Calculated properties

crystal	system	theory	remark	log10 of the rate constant of the forward reaction in s⁻¹ at 200 °C	log10 of the rate constant of the forward reaction in s⁻¹ at 300 °C	log10 of the rate constant of the forward reaction in s⁻¹ at 400 °C
reaction Rh(cyclo[CCHCHCHCH])* → Rh* + cyclo[CCHCHCHCH]* on Si-terminated MnP-type RhSi(011) (axes b < a < c) precovered with 15.2 Si per nm²	A = 1.58 nm²	harmonic transition-state theory on rev-vdW-DF2	this method missed its lab check on clean surfaces' barriers; the surface itself rearranges; an adsorbed state may be short-lived; the saddle has no imaginary mode on a rigid slab	0.0	2.3	3.9